Simulation summary

Task: estimate the HSE06 ΔSCF on r2SCAN geometries result for a Sn–As defect pair (SnGe–AsGe) in diamond-cubic Ge (at the measured lattice, charge +1, atom: Sn with 3 Ge at 2.58 to 2.59 Å and 1 As at 2.63 Å, part of the defect) (remark: such values missed their lab check, which had only other elements; one k-point can split like atoms by about 0.3 eV).
Answer: ΔEB(Sn 3d) relative to Sn_Ge (q = 0) 0.55 eV

Q: What does HSE06 on r2SCAN+rVV10 geometries give for the polar Pca2₁ phase of HfO2 with 6.25 cat.% Gd and compensating vacancies on 1.56% of O sites (in-plane cell vectors of the polar phase's (001) plane scaled by -3% biaxial strain, own orientation of lowest energy, one special quasi-random Hf30Gd2O63 cell) (remark: not checked against measurements)?
A: The energy above the polar Pca2_1 film is -71.7 meV per formula unit.